| Formula | Space group | Case | Method | Remark | Maximum zone-center phonon frequency (no LO-TO splitting) [cm⁻¹] |
|---|---|---|---|---|---|
| W4Mo3 | R-3m | - | hybrid DFT (HSE06) | without LO-TO splitting | 236 |
| Li3ClI2 | Imm2 | - | MACE-MPA-0 (machine-learned potential) | without LO-TO splitting | 323 |
| Sr2SnPtO6 | Fm-3m | - | PET-OMAD-S (machine-learned potential) | without LO-TO splitting | 830 |
| Ba2PdAg3Ga4 | P-4m2 | - | PET-OMat-S (machine-learned potential) | without LO-TO splitting | 176 |
| GeSiO4 | I41md | - | DFT (r2SCAN) | without LO-TO splitting | 914 |
| Nb7Co | Pm-3 | - | MACE-MPA-0 (machine-learned potential) | without LO-TO splitting | 267 |
| BaCu2S2 | I4/mmm | shear strain of +5.4% between the [001] and [100] directions | DFT (PBEsol) | without LO-TO splitting | 304 |
| Ta3Nb2WC6 | P3m1 | - | PET-OMat-S (machine-learned potential) | without LO-TO splitting | 663 |
| In2C3P6 | Cmmm | - | SevenNet-0 (machine-learned potential) | doubtful: it relaxed to a cell whose proportions differ from the given one's by over 8%; without LO-TO splitting | 1353 |
| IrPd5Si3 | I-4m2 | - | DFT (PBEsol) | without LO-TO splitting | 395 |
| BaPbTe2 | P4/mmm | - | DFT (PBEsol) | without LO-TO splitting | 129 |
| Zr2MgN | Cmcm | - | DFT (PBEsol) | without LO-TO splitting | 537 |